{"compound": "Hf2Zr3S7Se3", "system": "vanadium substituting for Hf (next to 2 S and 4 Se) in a sheet, 1 of 4 replaced", "method": "r2SCAN", "substitution energy [eV]": 2.72}